Simulation summary

* Mg<sub>2</sub>AsI [R3m, rhombohedral], biaxial ε<sub>∥</sub> = +1.5%, (0001) plane: DFT (PBEsol) strain-induced change in total energy 3.391 meV/atom, direction-averaged in-plane stress σ<sub>ip</sub> (positive for tension) 1.143 GPa
* BaSrHf2O6 [Imm2, orthorhombic]: DFT (PBEsol) electron effective mass 0.58 m_0